Simulation summary

| Crystal | Symmetry | Case | Theory | Remark | Result |
|---|---|---|---|---|---|
| aqueous Si-N scission of Si(NH2)2(OH)-N(SiH3)2 (SiN cluster model) by 2 HF | - | 3 further explicit waters, etchant at 1 mol/L, its parts already together, associative path | ωB97M-V/SMD//B3LYP-D4 | this method missed its lab check; probably overstates the barrier, as another protonated group would leave first; ωB97M-V's Si-N barriers are far below those from measured etch rates | Gibbs free energy barrier at 25 °C (largest rise from the reactants or any preceding minimum) 79.6 kJ mol⁻¹; base-10 logarithm of the per-bond Eyring rate in s⁻¹ at 25 °C and a pre-associated etchant concentration of 1 mol L⁻¹ -1.2 |
| subsurface F interstitial in Pd(111) | - | the most weakly bound atom of an adsorbed layer of 5.0 F atoms/nm² (3 per cell), with the others left on the surface, most stable site 2.15 to 4.3 Å deep | r²SCAN+rVV10 on rescaled rev-vdW-DF2 geometries | the same calculation in rev-vdW-DF2 missed its lab check on pure metals; a host atom moved far off its site | energy relative to the adsorbed state F* 2.49 eV |
| the reaction chd* → cyclo[CH2CHCHCHCHCH]* + H* on Mo(110) precovered with 1.7 C6H6 per nm² | - | 1.75 nm² cell, chd: 1,3-cyclohexadiene | optB88-vdW//rev-vdW-DF2 | the same calculation in rev-vdW-DF2 missed its lab check on clean surfaces' barriers; the clean surface's cell may differ in width | ETS(covered) − ETS(clean), both relative to the gas phase 0.06 eV |
| bare Ir(111) | - | band of the in-plane vibration of H bonded to three Ir (the higher in wavenumber of 2 such; one mode per cell) at the reacting site after the step SiHMe3 → SiMe3* + H*, 1.0 nm² cell | r²SCAN+rVV10 | such values missed their lab check in r2SCAN+rVV10; the product may have lower forms | harmonic vibrational wavenumber ν̃ 745 cm⁻¹; harmonic frequency ω of the deuterated analog (D for H) 526 cm⁻¹ |
| the reaction RuCp2* → Ru(cyclo[CCHCHCHCH])(Cp)* + H* on Ru(10-15) precovered with 8.9 CO per nm² | - | 1.69 nm² cell | r²SCAN+rVV10//rev-vdW-DF2 | the same calculation in rev-vdW-DF2 missed its lab check on clean surfaces' barriers; it binds differently on the clean surface | ETS(covered) − ETS(clean), both relative to the gas phase 2.42 eV |
| the gas-phase protolysis GaH2F + H2 → GaH3 + HF | - | - | ωB97M-V//ωB97X-D3(BJ) | - | 298 K reaction enthalpy 89.5 kJ mol⁻¹; reaction free energy ΔG at 100 °C and 1 bar 86.4 kJ mol⁻¹; reaction free energy ΔG at 200 °C and 1 bar 85.9 kJ mol⁻¹; reaction free energy ΔG at 300 °C and 1 bar 85.4 kJ mol⁻¹; reaction free energy ΔG at 400 °C and 1 bar 85.1 kJ mol⁻¹ |
| isolated slab of 6 cation layers cut parallel to the (100) plane of β-Ga2O3 (space group C2/m) | - | indexed on a 12.2 × 3.0 × 5.8 Å cell, 2×1 cell, bare, doped with 1 Sn for Ga and 1 N for O per 35 Å² cell, dopants in the outermost cation layer | one-shot HSE06 on r²SCAN+rVV10 orbitals and geometries | not checked against measurements; the k-mesh can miss a band edge | ionization potential (IP) at the face nearest the dopants 7.03 eV; ionization energy at the surface far from the dopants 6.93 eV; electron affinity of the surface near the dopants 4.25 eV; electron affinity of the far surface 4.15 eV; calculated band gap Eg (counting any surface states) 2.8 eV |
| gas-phase ligand exchange Ir(Me-amd)(CO)2 + SiH2Cl2 → IrCl(CO)2 + SiH2ClN(C(CH3)(NCH3))(CH3) | - | Me-amd: N,N'-dimethylacetamidinate | PBE0-D3(BJ)//ωB97X-D3(BJ) | not checked against measurements | 298 K reaction enthalpy 76.7 kJ mol⁻¹ |
| fully Cl-covered Si(111) (one terminal Cl per top Si) | - | C atom (in C4H10AlO; bonded to H, O and 2 C) of reacted AlMe2(OiPr) (split into C4H10AlClO (with Cl from the slab, with no bond to the surface) and CH3 (on Si)), coverage 0.87 per nm² | r²SCAN+rVV10 | other products may be lower | bonded C–H distance 1.10 Å; bonded C–O distance 1.42 Å; d(C–C) 1.52 Å; vertical distance above the highest heavy atom of the adsorbate-free surface 2.9 Å |
| Ge | - | interstitial manganese atom (Mn_i), at the measured lattice, charge +2, spin 5/2, about Td symmetry, nucleus: Ge with 4 Ge at 2.44 to 2.45 Å, 5.02 Å from the atom with the most spin, mean of 4 alike | PBEsol on HSE06 geometries | the isotropic part lacks core polarization | ⁷³Ge isotropic HF parameter a -1.02 MHz; uniaxial part (A∥ − A_iso)/2 of the Ge-73 hyperfine tensor -0.28 MHz |
| aqueous etching reaction in which HF acts with H3PO4 to split the Si–N bond of Si(NH2)3-NHSiH3 (a model cluster for Si3N4) | - | 3 further explicit waters, etchant at 1 mol/L, its parts already together, associative path | ωB97M-V/SMD//B3LYP-D4 | this method missed its lab check | third transition-state free energy at 25 °C for silicon–oxygen bond formation with hydrogen transfer, referenced to infinitely separated reactants -46.2 kJ mol⁻¹; ΔG(separated reactants → adduct IM3) at 25 °C -129.1 kJ mol⁻¹; Gibbs free energy of the fourth transition state (H transfer) relative to the separated reactants at 25 °C -111.6 kJ mol⁻¹ |
| NiAl | Pm-3m, No. 221 | hafnium atoms randomly occupying aluminum lattice sites, 11.8 per 100 lattice sites, or 24% of the Al sites | PBEsol | not fully relaxed | theoretical density 7.93 g/cm^3; volume change relative to the perfect crystal with the same number of lattice sites (uncertainty at least 0.5 percentage points) 9.0 % |
| a regular C-C bond with added Cl near the interface of SiO2 on the polar faces of 4H-SiC (model 4) | - | 1.1 Å into the 4H-SiC from interface 1, the Si face, (0001), of 4H-SiC against SiO2 | HSE06 | one site in one model; the passivant doesn't stay bonded at the defect; the defect moves or rebonds away from this site; this method missed its lab check | isotropic C-13 hyperfine coupling of the atom with the most spin at charge state 0 116.0 MHz |
| a-Si2N2O slab carrying 1.7 NH2, 3.4 OH and 3.4 NH per nm² of surface | - | etch step (*O)SiF3 + HF(g) + HF(g) → *OH + HF(g) + SiF4(g) (HF breaking the last Si-O back bond, with a second HF as the proton's relay; once the site has reacted with 2 HF; the site also has a dative bond to *NH2), at the Si that starts bonded to F at 1.64, F at 1.64, F at 1.67, N at 1.75 and O at 1.77 Å, whose 1.77 Å bond breaks, 1.18 nm² cell | HSE06-D3(BJ)//r²SCAN+rVV10 | r2SCAN+rVV10 missed its lab check on barriers; a higher saddle may lie on the way; its edge-sharing tetrahedra may be unusually reactive; one patch of a glass that a learned potential made; one site of one small amorphous model; the by-product is still bonded; the reference surface relaxed to a lower form; the relay never takes the proton; the surface is metastable, as it has a lower form | reverse barrier from the adsorbed products 1.53 eV |
| rutile SnO2 | P4_2/mnm, No. 136 | hafnium interstitial migration, path: the lowest for long-range travel along one line, charge +4 | HSE06 | not checked against measurements | Em 1.17 eV; pressure derivative of the migration barrier, dE_m/dP 2.2 Å³; biaxial strain sensitivity of the activation energy for migration, (001) plane, tension positive -156 meV/%; strain coefficient of the migration energy under uniaxial tension along [100] -33 meV/% |
| interstitial oxygen near the interface between amorphous HfO2 and the underlying amorphous Al2O3 | - | 4.4 Å into the amorphous HfO2 from interface 2, bonded to 1 Hf + 2 O at charge +2, bonded to 3 Hf at charge -2 | r2SCAN | one site in one model; shallow levels aren't counted | equilibrium charge state for EF = E_VBM of a-HfO2 0.00 e; stable charge state with the Fermi level at the conduction band minimum of a-HfO2 -2 e |
| the reaction AlH(N(CH3)2)* → AlH* + N(CH3)2* on Al/Cu-terminated θ-CuAl2(101) | - | - | optB88-vdW//rev-vdW-DF2 | this method puts whole depositions too far uphill | reaction energy relative to isolated adsorbed species, without coadsorbate interactions 0.29 eV |
| monoclinic HfO2 | - | lutetium–zirconium defect pair (Lu_Hf–Zr_Hf), charge 0, spin 1/2, about C1 symmetry, nucleus: Zr with 7 O at 2.01 to 2.27 Å, part of the defect, 3.8 Å from the atom with the most spin | HSE06 | the isotropic part is numerically unsure by about 3 MHz; the isotropic part lacks core polarization | isotropic hyperfine parameter a for zirconium-91 0.35 MHz |
| gas-phase dissociative ionization e⁻ + MgCp(SiH3) → Mg(SiH3)⁺ + Cp + 2 e⁻ | - | - | PBE0-D3(BJ)//ωB97X-D3(BJ) | not checked against measurements | reaction threshold energy from thermochemistry at 0 K 10.07 eV |
| clean wurtzite ZnO(10-10) | - | ordered monolayer of the carboxylic acid C12H24O2 (R-COOH → RCOO* + H*, R = undecyl, H* on a surface anion), 4.47 molecules per nm², 3 per cell | BEEF-vdW on rev-vdW-DF2 geometries | not checked against measurements | per-molecule reaction energy ΔEr (from the uncoated surface and gaseous reactant, ΔEr < 0 favorable) -2.56 eV |
| W2C | P-31m, No. 162 | platinum substituting for carbon (Pt_C), the lowest of the inequivalent sites, rich limits set by the pure elements or spontaneous vacancies, ignoring other compounds | PBEsol on r²SCAN geometries | not checked against measurements | Pt impurity formation energy in the W-rich limit, referenced to bulk Pt 4.77 eV; Pt impurity formation energy in the C-rich limit, referenced to bulk Pt 4.98 eV |
| a-InGaO (In:Ga = 1:5) | - | O atom (bonded to 2 In and 2 Ga; 2.96 Å from the defect) at interstitial H (charge +1; as a hydroxyl; nearest metals Ga at 2.3 Å, In at 2.6 Å, Ga at 2.7 Å, In at 2.9 Å and In at 2.9 Å) | LAK on r²SCAN geometries | such values missed their lab check; a learned potential made the glass | ¹⁷O quadrupole coupling constant (C_Q) -4.22 MHz |
| h-BN | P63/mmc | Mg on B's site, at the measured lattice, charge 0, spin 1/2, about C1 symmetry, nucleus: B with 3 N at 1.39 to 1.47 Å, 3.02 Å from the atom with the most spin | HSE06 | in a test radical the isotropic part was over 25% off the all-electron value | smallest-magnitude ¹¹B A-tensor principal component -3.83 MHz; principal ¹¹B hyperfine coupling constant with the second-largest absolute value -6.37 MHz; ¹¹B hyperfine tensor eigenvalue of largest magnitude -8.09 MHz; core polarisation term of the ¹¹B isotropic HFCC 0.46 MHz |
| clean Si0.5Ge0.5(100)-p(2×2) with buckled dimers | - | surface Si atom (bonded to Si and 2 Ge, and to O of the adsorbate; 0.6 Å below the adsorbate-free surface's top heavy atom) beside intact adsorbed O2, coverage 0.82 per nm² | r²SCAN+rVV10 | one random arrangement of the alloy; at best metastable, as a reacted form is lower | d(Si–Si) 2.36 Å; minimum Si–Ge bond length 2.36 Å; maximum Si–Ge bond length 2.41 Å; Si–O bond length to the adsorbate 1.71 Å |
| amorphous indium gallium zinc oxide with an atomic ratio of In:Ga:Zn = 5:1:6 | - | O atom (bonded to 2 In and 2 Zn; to 2 In and 1 Zn without the defect; 3.29 Å from the defect) at an O vacancy with one H 2.5 Å away (charge -1; as H on metal; the missing O was bonded to 3 In; the metals nearest to the vacant site are In at 1.9 Å, In at 2.2 Å, In at 2.4 Å, In at 2.5 Å and Ga at 3.6 Å) | r2SCAN | not checked against measurements; a learned potential made the glass; it may ionize in a larger cell; metals trap two of the electrons, and in HSE06 such forms are almost never as stable as charge +1; includes a lasting rearrangement of the glass; without the cell's charged background, about 0.2 eV higher per unit of positive charge; with the core hole its sign may differ | initial-state contribution to the O 1s binding energy shift from the average over O atoms in the defect-free film -0.31 eV; initial-state O 1s core-level binding energy shift relative to the same atom in the defect-free structure 0.02 eV |
| Cu2Al3 | P-3m1, No. 164 | random distribution of copper vacancies, 6.0 per 100 lattice sites, or 15% of the Cu sites | PBEsol | - | typical dNN(Cu–Cu) 2.74 Å; typical separation of Cu from its nearest Al neighbour 2.45 Å; typical dNN(Al–Al) 2.75 Å |
| SiO2-capped Si0.5Ge0.5(001) pseudomorphically strained to silicon | - | Si atom (bonded to 1 H at 1.48 Å, 2 O at 1.64 to 1.65 Å and 1 Si at 2.31 Å; bonded to the added H; 0.2 Å into the Si0.5Ge0.5 from the interface) at interstitial H (charge 0; spin moment 1 μB; 0.6 Å into the amorphous SiO2 from the interface) in a stack | r²SCAN ΔSCF on HSE06 geometries | atoms' shifts narrowly missed their lab check; one small model of the interface; the alloy is an ordered stand-in; the mean of any spin-split line; includes a wider rearrangement of the stack; the frozen core made Si's shifts 12% too large in test molecules | Si 2p BE shift vs. the same atom without the defect -0.26 eV |
| bixbyite In2O3 | Ia-3, No. 206 | tin–oxygen defect pair (Sn_In–O_i), charge 0, spin 1/2, on the In site with 6 O at a mean 2.19 Å, about C1 symmetry, nucleus: In with 6 O at 2.11 to 2.22 Å, 2.11 Å from the atom with the most spin | PBEsol on HSE06 geometries | this charge is never the stable one; the isotropic part lacks core polarization | isotropic part of the ¹¹⁵In hyperfine interaction -50.0 MHz; b(¹¹⁵In) (A∥ = a + 2b) -1.04 MHz |
| initially bare tetragonal SrTiO3(001), TiO2-ended, after adsorbing 2.5 HF per nm² | - | 1.21 nm² cell | r²SCAN+rVV10 | a rebuilt layer, which a real surface needn't reach; from a provisional projection | ⟨ICOHP⟩ of H–O bonds, added H bound to 1 O -9.42 eV; mean ICOBI per H–O bond, added H with 1 O neighbours 0.79 |
| polar o-ZrO2 co-doped on the cation sublattice with La (6.25%) and Mo (3.12%) | - | stress-free, one quasi-random Zr29La2MoO64 cell, uniform polarization reversal with the polar and spacer layers swapping roles | r²SCAN+rVV10 | - | volume per cation at the transition state 34.77 Å³; calculated band gap Eg (at the transition state) 2.4 eV |
| bare InAs(110) | - | reaction N2H4 → NHNH2* + H* (dissociative adsorption), 1.57 nm² cell | ωB97M-V//r²SCAN+rVV10 | r2SCAN+rVV10 missed its lab check on barriers | activation energy from the adsorbed state 2.16 eV; transition state energy with respect to the isolated reactants 0.92 eV; reverse barrier 0.29 eV |
| surface-fluorinated α-Al2O3(0001), 15.3 F nm⁻² | - | ligand transfer F* + CH3COCl → Cl* + CH3COF, which hands Cl to a top Al atom (originally bonded to 3 O and 3 F), 1.37 nm² cell | ωB97M-V//r²SCAN+rVV10 | r2SCAN+rVV10 missed its lab check on barriers; a higher saddle may lie on the way; a surface atom is also pulled from its site; the product has a lower form; the products lie above the transition state; the saddle covers only part of the step | max_(i<j) (Ej − Ei) along the reaction path, including desorption 2.82 eV |